Calculated properties

## TaCuGaAl in Pmmm, #47, neutral V_Ta center, 32-atom cell, chemical potentials of the pure elements
r²SCAN results
formation energy: 1.01 eV

## W2Mo2Co in P1
PBEsol+DMFT results
largest lasting moment of a d shell in the paramagnet: 0.982 μB
largest instantaneous moment of a d shell: 1.737 μB
mass enhancement of the quasiparticles: 1.900